Crystal & Case & Method & Remark & ΔE_des of the gaseous product [eV] \\
\hline
α-quartz SiO2(10-10) with 7.6 vicinal silanols per nm² & etch step (*O)3SiF + HF(g) + H2O(g) → (*O)2SiF2 + *OH + H2O(g) (HF breaking the Si-O back bond, with H2O as the proton's relay), simulation cell with a 1.31 nm² cross-section parallel to the surface & ωB97M-V//r²SCAN+rVV10 & not checked against measurements; a better way to the gas may need less; the reference surface relaxed to a lower form & 0.48 \\